Simulation summary

- cubic ordered Al0.25Ga0.75P in P-43m: r2SCAN energy of mixing from GaP and AlP in the F-43m structure 2.671 meV/atom
- cubic ordered Al0.75Ga0.25P in P-43m: r2SCAN energy of mixing from GaP and AlP in the F-43m structure 2.593 meV/atom